## LaFClI (R3m), -1.5% biaxial strain in the (0001) plane
HSE06+D3 results
remark: without LO-TO splitting
highest optical phonon frequency at Γ: 327 cm-1